HfO8Si2Zr (I-4m2), Sb incorporated on the Si sublattice (site 1 of 2), 1 in 6 by PBEsol -> theoretical largest energy gap near the Fermi level 1.984 eV, theoretical gap between the highest occupied and lowest unoccupied levels 0.522 eV
O6RuSr2Zr (I4/m) by MACE-MPA-0 (machine-learned potential) -> cell volume per atom 13.5 Å³ per atom
In2Ga4P3Sb3 (Pmm2), Mg substituting for Ga (next to 4 Sb), 1 in 8 by PBEsol -> electronic DOS in a window of about ±0.4 eV centered on the Fermi energy 0.118 states/eV per atom
HfO4W (Pmn21) by PBE -> electronic DOS in a window of about ±0.4 eV centered on the Fermi energy 0.355 states/eV per atom